When a single gas-phase pair of neutral Ba and Pb atoms (lowest state identified, atoms colliding head-on, vs. initial relative kinetic energy) is calculated with scalar-relativistic r2SCAN (remark: not checked against measurements), the minimum approach distance at an energy of 300 eV is 1.061 Å, the minimum approach distance at an energy of 1000 eV is 0.794 Å and the minimum approach distance at an energy of 3000 eV is 0.582 Å. When a single gas-phase pair of neutral Mg and V atoms (lowest state identified, atoms colliding head-on, vs. initial relative kinetic energy) is calculated with scalar-relativistic LDA (remark: not checked against measurements), the minimum approach distance at an energy of 1 eV is 1.961 Å, the minimum approach distance at an energy of 3 eV is 1.745 Å, the minimum approach distance at an energy of 10 eV is 1.441 Å, the minimum approach distance at an energy of 30 eV is 1.169 Å, the minimum approach distance at an energy of 100 eV is 0.892 Å and the minimum approach distance at an energy of 300 eV is 0.627 Å.